Simulation summary

TASK run on an O vacancy with added 2 H near the interface of amorphous HfO2 on amorphous InGa3Zn2O8, 5.8 Å into the amorphous HfO2 from interface 1 (remark: one site in one model; one charge is only metastable; the passivant doesn't stay bonded at the defect; the same calculation in HSE06 missed its lab check) finished: +4/+3 trap level above the valence band edge of amorphous InGa3Zn2O8 = 4.34 eV
HISS run on near-interface Ga vacancy in an a-Al2O3/a-InGa3Zn2O8 stack, z = 2.2 Å into amorphous InGa3Zn2O8, with z = 0 at interface 1 (remark: one site in one model; the defect moves or rebonds away from this site; includes a wider rearrangement of the stack; the same calculation in HSE06 missed its lab check) finished: -1/-3 trap level above the valence band edge of amorphous InGa3Zn2O8 = 2.32 eV